1. BiPSr2Zn [P2_1/m]: r2SCAN+SOC spin splitting of the valence band 0.00 meV, linear-in-k valence-band spin-splitting parameter 0.00 eV Å, SOC-induced conduction-band spin splitting 0.00 meV, conduction band spin splitting parameter α_c 0.00 eV Å